formula	case	functional	remark	result
film of tetragonal Mn2Au(001) on rock-salt MgO(100)	-	r²SCAN+rVV10	-	shortest nearest-neighbor distance across the interface 2.84 Å; dipole-induced potential shift at the interface 1.34 eV
cubic ZnS(100)/cubic GaP(100) heterojunction, coincidence cell 2	-	r²SCAN+rVV10 with HSE06 band edges	this method missed its lab check	conduction band offset Ec(ZnS) − Ec(GaP) 0.50 eV
Pm-3m PrHg(111) on P63/mmc Ho(0001)	-	r²SCAN+rVV10	-	interface separation energy 2.09 J m-2; shortest nearest-neighbor distance across the interface 2.87 Å; ΔΦ (PrHg relative to Ho) 0.32 eV
ZrO2 with a crystalline Mo3WN4 overlayer	-	r²SCAN with HSE06 band edges	a learned potential made the glass; doubtful	p-SBH 3.571 eV
film of tetragonal BaHI(001) on zinc-blende BeTe(110)	-	r²SCAN+rVV10	-	interface separation energy 0.14 J m-2; shortest nearest-neighbor distance across the interface 3.80 Å; dipole-induced potential shift at the interface -0.02 eV
film of c-BN(110) on tetragonal SrMoO4(112)	-	r²SCAN+rVV10	-	interface separation energy 0.88 J m-2; shortest nearest-neighbor distance across the interface 1.48 Å; dipole-induced potential shift at the interface 1.50 eV
HfO2 with a largely disordered AuSc overlayer, interfacial oxygen 4.5 nm⁻²	-	r²SCAN	a learned potential made the glass; this method failed its lab check	effective work function (EWF) 3.501 eV
P-4m2 AlInAs2(112) [zincblende (110)] on Fm-3m K2SiF6(110)	-	r²SCAN+rVV10	-	interface separation energy 0.34 J m-2; shortest nearest-neighbor distance across the interface 1.90 Å; dipole-induced potential shift at the interface 1.72 eV
tetragonal ThOTe(001)/tetragonal Ag2BaGeS4(001) heterojunction	-	r²SCAN+rVV10 with HSE06 band edges	-	valence band offset Ev(ThOTe) − Ev(Ag2BaGeS4) -0.20 eV; conduction band offset Ec(ThOTe) − Ec(Ag2BaGeS4) -1.28 eV
Pd2B/AlGaN2(10-10) contact	-	r²SCAN with HSE06 band edges	this method failed its lab check	n-SBH 1.52 eV; p-SBH 2.67 eV
fergusonite GdNbO4(010)/cubic ZrO2(110) heterojunction	-	r²SCAN+rVV10 with HSE06 band edges	4f levels left out	valence band offset Ev(GdNbO4) − Ev(ZrO2) -0.96 eV; conduction band offset Ec(GdNbO4) − Ec(ZrO2) -0.76 eV
Cmcm BaPd(010) on Fm-3m PtIn2(110)	-	r²SCAN+rVV10	-	interface separation energy 1.37 J m-2; shortest nearest-neighbor distance across the interface 2.90 Å; ΔΦ (BaPd relative to PtIn2) -2.37 eV
Y0.8Ta0.2O1.7/SiGe3	-	r²SCAN	a learned potential made the glass; this method failed its lab check	density of the insulating layer 5.761 g/cc; optical dielectric constant of the insulator 3.906
HfPt3 on InP(001)	-	r²SCAN with HSE06 band edges	this method failed its lab check	n-SBH 0.36 eV; p-SBH 0.98 eV
HfSn/Si(110) contact	-	r²SCAN with HSE06 band edges	this method failed its lab check	n-SBH 0.16 eV; p-SBH 0.95 eV
film of tetragonal ZrO2(101) on graphene	-	r²SCAN+rVV10	this method missed its lab check	static dielectric constant κ of the film's parent bulk crystal perpendicular to the interface 49.9; optical dielectric constant of the film's bulk crystal along the film normal 5.11
Fm-3m YH2(110) on Fd-3m TiW(110) [bcc (110)]	-	r²SCAN+rVV10	-	interface separation energy 2.06 J m-2; shortest nearest-neighbor distance across the interface 2.06 Å; ΔΦ (YH2 relative to TiW) -2.90 eV
Hf3Si2/CdS(000-1) contact	-	r²SCAN with HSE06 band edges	this method failed a lab check: a barrier's change between two contacts on one III–V crystal; this method failed a lab check: a barrier's change between two nitrides or other such compounds on Si or Ge	n-SBH 0.46 eV; p-SBH 1.71 eV
film of HfO2(001) (Pbca) on tetragonal HgI2(001)	-	r²SCAN+rVV10	-	interface separation energy 0.32 J m-2; shortest nearest-neighbor distance across the interface 2.88 Å; dipole-induced potential shift at the interface 0.94 eV
La0.7Si0.3O1.65/GaN	-	r²SCAN with hybrid band edges	a learned potential made the glass; this method failed a lab check: barrier for electrons	electron tunneling barrier 2.487 eV
I4/mmm Bi2O2Se(103) on R-3m Sb2Te3(0001)	-	r²SCAN+rVV10	-	interface separation energy 0.38 J m-2; shortest nearest-neighbor distance across the interface 3.20 Å; dipole-induced potential shift at the interface 0.16 eV
Cr3Si/6H-SiC(000-1) contact	-	r²SCAN with HSE06 band edges	this method failed its lab check	n-SBH 0.97 eV; p-SBH 1.94 eV
Fm-3m TiN(100) on P63/mmc BN(0001)	-	r²SCAN+rVV10	-	shortest nearest-neighbor distance across the interface 3.30 Å; dipole-induced potential shift at the interface 0.39 eV
2L-CaTeO3	-	r²SCAN+rVV10	this method failed a lab check: normal stiffness	layer-breathing force constant per unit area (Kz) 67.6 GPa/nm
film of orthorhombic Mo2C(010) on antiperovskite Na3OCl(100)	-	r²SCAN+rVV10	this method failed a lab check: work of separation	interface separation energy 2.07 J m-2
film of orthorhombic Bi2S3(100) on tetragonal BaTiO3(110)	-	r²SCAN+rVV10	-	interface separation energy 0.69 J m-2; shortest nearest-neighbor distance across the interface 2.79 Å; dipole-induced potential shift at the interface 0.22 eV
VGe2 on 6H-SiC(000-1)	-	r²SCAN	-	energy per unit interface area 2.10 J m-2
Ga in place of Ge at the interface of PtGe2(100) on Ge(001)	1.55×10¹⁴ per cm²	HSE06	the Fermi level reaches a band edge; a coarse k-mesh; an idealized interface; the same calculation in r2SCAN failed its lab check	ΔφBn, doped minus clean interface 0.04 eV
film of hexagonal Tb(0001) on D0a TaNi3(001)	-	r²SCAN+rVV10	-	interface separation energy 3.81 J m-2; shortest nearest-neighbor distance across the interface 2.48 Å; ΔΦ (Tb relative to TaNi3) -1.66 eV
KTaO3/K0.5Na0.5NbO3 heterostructure, pseudomorphic on SrSnO3(001)	-	a dielectric-dependent hybrid + SOC	this method failed a lab check: barrier for electrons	conduction band offset Ec(K0.5Na0.5NbO3) − Ec(KTaO3) -0.572 eV
film of hexagonal MoSe2(0001) on tetragonal InGaP2(112) [zincblende (110)]	-	r²SCAN+rVV10	-	interface separation energy 0.27 J m-2; shortest nearest-neighbor distance across the interface 3.40 Å; dipole-induced potential shift at the interface -0.07 eV
monolayer PtSeS stacked on monolayer WSTe	-	HSE06 with r²SCAN's spin-orbit shift	unreliable, as it has next to no gap	theoretical band gap Eg of WSTe 1.649 eV; theoretical band gap Eg of PtSeS 2.111 eV